Simulation summary

Within HSE06, YbIn$_{2}$S$_{4}$ (space group No. 66) is found to have a computed least direct gap of 1.54 eV, a computed band gap with spin-orbit coupling of 0.95 eV and a computed least direct gap with spin-orbit coupling of 0.96 eV. SrBi$_{2}$Ta$_{2}$O$_{9}$ (strontium bismuth tantalum oxide) (space group No. 36) was studied in r2SCAN+rVV10, where its computed least direct gap equals 2.71 eV and its computed band gap with spin-orbit coupling equals 2.40 eV. When it is measured, the band gap is 3.94 eV (photoconductivity). Sr3HfV2O9 (space group C2) was studied in HSE06, where its computed least direct gap equals 2.32 eV and its computed band gap with spin-orbit coupling equals 2.22 eV. Ba3B6O11(OH)2 (space group Pc) was studied in HSE06, where its computed least direct gap equals 6.61 eV and its computed band gap with spin-orbit coupling equals 6.61 eV. GaCr(BO$_{3}$)$_{2}$ (space group No. 148) was studied in GW (G0W0 from r2SCAN), where its computed least direct gap equals 4.96 eV, its computed band gap with spin-orbit coupling equals 4.94 eV, its distance between the two spins' valence tops equals 1.51 eV, its distance between the two spins' conduction bottoms equals 0.61 eV, its quasiparticle weight at valence top equals 0.74 and its quasiparticle weight at conduction bottom equals 0.74. thiospinel CoRh$_{2}$S$_{4}$ (space group No. 227) was studied in HSE06, where its computed least direct gap equals 1.57 eV. Mg3Fe4Mo6O24 (space group P-1) was studied in HSE06, where its computed least direct gap equals 1.92 eV. Ba2LuUO6 (space group Fm-3m) was studied in HSE06, where its computed least direct gap equals 4.10 eV. CsPbAsCl$_{6}$ (space group No. 149) was studied in HSE06, where its computed least direct gap equals 4.06 eV, its computed band gap with spin-orbit coupling equals 3.83 eV and its computed least direct gap with spin-orbit coupling equals 3.83 eV. C$_{18}$H$_{20}$O$_{2}$ (space group No. 2) was studied in r2SCAN+rVV10, where its computed least direct gap equals 3.82 eV. FeGaTeO6 (space group P-31c) was studied in HSE06, where its computed least direct gap equals 3.48 eV and its computed band gap with spin-orbit coupling equals 3.47 eV. alpha-barium aluminum pentafluoride was studied in HSE06, where its computed least direct gap equals 10.01 eV and its computed band gap with spin-orbit coupling equals 10.01 eV. Within HSE06, Cs$_{2}$KTiBr$_{6}$ (space group No. 71) is found to have a computed least direct gap of 2.52 eV. CoPSe (cobalt phosphoselenide) (space group No. 14) was studied in r2SCAN, where its computed least direct gap equals 0.80 eV. K$_{2}$S$_{2}$O$_{6}$ (potassium dithionate) (space group No. 150) was studied in HSE06, where its computed least direct gap equals 7.01 eV and its computed band gap with spin-orbit coupling equals 7.01 eV. Within HSE06, Cu$_{2}$GaBS$_{4}$ (space group No. 82) is found to have a computed least direct gap of 3.08 eV and a computed band gap with spin-orbit coupling of 3.07 eV. C$_{10}$H$_{9}$Cl$_{2}$NO$_{3}$ (space group No. 2) was studied in HSE06, where its computed least direct gap equals 3.11 eV and its computed band gap with spin-orbit coupling equals 3.10 eV. Ag$_{3}$BiCd$_{2}$O$_{6}$ (space group No. 12) was studied in HSE06, where its computed least direct gap equals 0.82 eV, its computed band gap with spin-orbit coupling equals 0.76 eV and its computed least direct gap with spin-orbit coupling equals 0.83 eV. Within HSE06, LiNpBr4 (space group Imma) is found to have a computed least direct gap of 3.51 eV. Within HSE06, Pb$_{5}$SnS$_{6}$ (space group No. 12) is found to have a computed least direct gap of 0.52 eV, a computed band gap with spin-orbit coupling of 0.11 eV and a computed least direct gap with spin-orbit coupling of 0.11 eV. Within r2SCAN, GdYO2(OH)2 (space group Pm) is found to have a computed least direct gap of 4.60 eV. Within HSE06, CsMgZn$_{3}$As$_{2}$P (space group No. 25) is found to have a computed least direct gap of 0.95 eV and a computed band gap with spin-orbit coupling of 0.89 eV. C$_{16}$H$_{12}$BrNO (space group No. 2) was studied in r2SCAN+rVV10, where its computed least direct gap equals 2.92 eV. Within HSE06, MgGa$_{2}$Te$_{4}$ (space group No. 97) is found to have a computed least direct gap of 0.22 eV and a computed band gap with spin-orbit coupling of 0.00 eV.